Simulation summary

When gaseous CuCp(C2H4) (name: (cyclopentadienyl)(ethylene)copper) is calculated with binary-encounter-Bethe (BEB) theory on Hartree-Fock orbitals with an ωB97M-V threshold (remark: not checked against measurements; Hartree-Fock's electronic state may differ from DFT's), the σ_max (total electron-impact ionization) is 17.7 Å² and the incident electron energy at maximum ionization cross section is 86 eV.

We ran binary-encounter-Bethe (BEB) theory on Hartree-Fock orbitals with an ωB97M-V threshold on gaseous TiCp(OH)2 (name: (cyclopentadienyl)dihydroxotitanium) (remark: not checked against measurements; Hartree-Fock's electronic state may differ from DFT's) and found that its σ_max (total electron-impact ionization) is 17.9 Å² and its incident electron energy at maximum ionization cross section is 78 eV.

We ran binary-encounter-Bethe (BEB) theory on Hartree-Fock orbitals with an ωB97M-V threshold on gaseous ScH(NHMe)2 (name: hydridobis(methylamido)scandium) (remark: not checked against measurements; Hartree-Fock's electronic state may differ from DFT's) and found that its σ_max (total electron-impact ionization) is 14.7 Å² and its incident electron energy at maximum ionization cross section is 74 eV.

When gaseous SiO(OH) (name: hydroxooxosilicon) is calculated with binary-encounter-Bethe (BEB) theory on Hartree-Fock orbitals with an ωB97M-V threshold (remark: not checked against measurements), the σ_max (total electron-impact ionization) is 5.79 Å² and the incident electron energy at maximum ionization cross section is 86 eV.

When gaseous GeEtCl3 (name: trichloro(ethyl)germane) is calculated with binary-encounter-Bethe (BEB) theory on Hartree-Fock orbitals with an ωB97M-V threshold (remark: not checked against measurements), the σ_max (total electron-impact ionization) is 16.9 Å² and the incident electron energy at maximum ionization cross section is 72 eV.

When gaseous Ir(PH3) (name: (phosphine)iridium) is calculated with binary-encounter-Bethe (BEB) theory on Hartree-Fock orbitals with an ωB97M-V threshold (remark: not checked against measurements; Hartree-Fock's electronic state may differ from DFT's), the σ_max (total electron-impact ionization) is 12.1 Å² and the incident electron energy at maximum ionization cross section is 62 eV.

When gaseous AlEt2Cl (name: chlorodiethylaluminium) is calculated with binary-encounter-Bethe (BEB) theory on Hartree-Fock orbitals with an ωB97M-V threshold (remark: not checked against measurements), the σ_max (total electron-impact ionization) is 17.2 Å² and the incident electron energy at maximum ionization cross section is 70 eV.

We ran binary-encounter-Bethe (BEB) theory on Hartree-Fock orbitals with an ωB97M-V threshold on gaseous Ga(GeH3)Cl2 (name: dichloro(germyl)gallium) (remark: not checked against measurements) and found that its σ_max (total electron-impact ionization) is 13.1 Å² and its incident electron energy at maximum ionization cross section is 68 eV.